Q: What does HSE give for an O vacancy near the interface of nitrided SiO2 on 4H-SiC(11-20) (2.6 Å into the amorphous SiO2 from interface 1, at a site bonded to 2 Si) (remark: one site in one model; a metastable level; its rebonding leaves an atom further out short of a bond; not converged with the cell's size; a charge may be bound only by the small cell; this method missed its lab check; includes rebonding)?
A: The vertical level above valence band of 4H-SiC (charge +1 to +2) is -0.08 eV, the relaxation energy after the vertical transition (charge +1 to +2) is 0.99 eV and the mass-weighted displacement ΔQ between the charge states (+2/+1) is 8.6 amu^½ Å.